Calculated properties

According to B3LYP-D4/C-PCM with no outer waters, aqueous [Sb(H3SiO4)(OH)5]⁻ (octahedral, singlet, ligand bound by 1 O, protonated at O ×3; ligand, in any protonation state: silicate) has a distance between antimony and the coordinating oxygen of the ligand of 2.023 Å, a shortest distance from Sb to a coordinated hydroxide oxygen of 2.002 Å and a maximum Sb–OH bond distance of 2.030 Å.